rutile germanium(IV) oxide, Fe atom occupying a Ge lattice site (FeGe), charge -1, spin 5/2, about D2h symmetry, nucleus: Ge with 6 O at 1.83 to 1.92 Å, 3.44 Å from the atom with the most spin, mean of 4 alike | DFT-HSE06 (remark: the isotropic part lacks core polarization) | germanium-73 hyperfine tensor eigenvalue closest to zero -0.48 MHz | ⁷³Ge principal hyperfine coupling constant of intermediate magnitude -0.52 MHz | germanium-73 hyperfine interaction along the principal axis of strongest coupling -0.79 MHz